| Crystal | Case | Functional | Remark | Result |
|---|---|---|---|---|
| GaSb(110) clean surface | reaction Si (adatom) + Ga (top layer) → Si (top layer) + Ga (adatom) (an adatom's exchange into the top layer), cell cross-section 1.58 nm² parallel to the surface | HSE06-D3(BJ)//r²SCAN+rVV10 | not checked against measurements | energy barrier measured from an intermediate 1.06 eV; reverse activation energy 1.52 eV |
| α-quartz SiO2(0001) surface with 9.7 geminal OH groups per nm² | etch step (*O)2SiF2 + CF2(g) → (*O)SiF2-CF2-*O (CF2 inserting into the Si-O back bond), computational cell spanning 1.44 nm² in the surface plane | rev-vdW-DF2//r²SCAN+rVV10 | r2SCAN+rVV10 missed its lab check on barriers; a higher saddle may lie on the way | activation energy from the adsorbed state 1.11 eV; relative TS energy (separated reactants = 0) 0.66 eV; reverse activation energy 0.95 eV |
| Cl-terminated Si(100)-(2×1), one Cl per dimer atom | etch step (*Si)SiCl3 + *Si-Cl → *Si-*Si + SiCl4(g), where the two that stay were already bonded before the step (SiCl4 leaving, with a neighbour's Cl; once the site has reacted with 2 HCl), simulation cell with a 1.18 nm² cross-section parallel to the surface | HSE06-D3(BJ)//r²SCAN+rVV10 | r2SCAN+rVV10 missed its lab check on barriers; includes the strain of a crowded layer | forward activation energy 1.56 eV; reverse activation energy from the adsorbed products 0.74 eV |
| Ge(100)-(2×1):H with one H per dimer atom | etch step (*Ge)2(*GeH)GeH + HCl(g) → (*Ge)(*GeH)GeHCl + *GeH (HCl breaking the Ge-Ge back bond), computational cell spanning 1.28 nm² in the surface plane | r²SCAN+rVV10 | this method missed its lab check on barriers; a lower path may exist | activation energy from the adsorbed state 1.38 eV; relative TS energy (separated reactants = 0) 1.17 eV; reverse activation energy 1.04 eV; effective barrier (largest energy rise from an earlier to a later state along the pathway) 1.38 eV |
| a-HfO2 slab with 6.7 surface OH per nm² | reaction benzotriazole → C6H4N3* + H* (by N-H scission), cell footprint 1.19 nm² | ωB97M-V//r²SCAN+rVV10 | r2SCAN+rVV10 missed its lab check on barriers; one patch of a glass that a learned potential made | activation barrier from the adsorbed state 0.19 eV; ETS − E(separated reactants) -1.44 eV |
| Si(110) surface with all other surface sites capped by H | reaction SiH2Cl2(g) → SiH2Cl* + Cl* (dissociative adsorption) at two bonded surface atoms (bare Ge and bare Ge), cell cross-section 1.25 nm² parallel to the surface | HSE06-D3(BJ)//r²SCAN+rVV10 with a CCSD(T) cluster correction | r2SCAN+rVV10 missed its lab check on barriers | activation energy from the adsorbed state 0.46 eV; saddle-point energy relative to the separated reactants 0.04 eV; reverse activation energy 1.80 eV; overall reaction barrier, maximum energy rise from any state to a subsequent state 0.46 eV |
| OH/NH-covered β-Si3N4(0001), with 6.0 OH nm⁻² and 6.0 NH nm⁻² | reaction O-H* + RuCp2 → O-Ru(C5H5)* + CpH (RuCp2 = bis(cyclopentadienyl)ruthenium), cell footprint 1.50 nm² | rev-vdW-DF2//r²SCAN+rVV10 | r2SCAN+rVV10 missed its lab check on barriers; the slab has a lower form | activation barrier from the adsorbed state 1.70 eV; ETS − E(separated reactants) 1.15 eV |
| AlN(0001) surface terminated by NH2 on three quarters of the top Al and by NH3 on the remaining quarter | reaction Mo(CO)6 → Mo(CO)5* + CO, cell footprint 1.00 nm² | ωB97M-V//r²SCAN+rVV10 | r2SCAN+rVV10 missed its lab check on barriers; the polar slab has an unscreened field | activation barrier from the adsorbed state 1.35 eV; ETS − E(separated reactants) 0.84 eV |
| Al2O3 (amorphous, clean surface) | etch step HCl(g) → Cl (on 1 Al) + H (on 1 O) (HCl splitting its H-Cl bond, starting over Al and O), computational cell spanning 1.11 nm² in the surface plane | r²SCAN+rVV10 | not checked against measurements; no saddle was found; one patch of a glass that a learned potential made; the barrier from the intact adsorbed state is unknown | energy barrier measured from the path's initial state 0.00 eV |
| InN(11-20) clean surface | reaction Be (adatom) + In (top layer) → Be (top layer) + In (adatom) (an adatom's exchange into the top layer), cell cross-section 1.40 nm² parallel to the surface | RPBE//r²SCAN+rVV10 | not checked against measurements | activation energy barrier (Ea) 0.43 eV; barrier for the back reaction out of an intermediate 2.89 eV; overall reaction barrier, maximum energy rise from any state to a subsequent state 0.45 eV |
| clean Si(001)-2×1 | reaction SiH3CH3(g) → SiH2CH3* + H* (dissociative adsorption; SiH2CH3 goes to the C atom and H to the Si atom) at the two atoms of one dimer (bare Si and bare C), 2.36 nm² cell | RPBE//r²SCAN+rVV10 | r2SCAN+rVV10 missed its lab check on barriers | activation energy from the adsorbed state 0.19 eV; saddle-point energy relative to the separated reactants 0.24 eV; reverse activation energy 1.74 eV; overall reaction barrier, maximum energy rise from any state to a subsequent state 0.24 eV |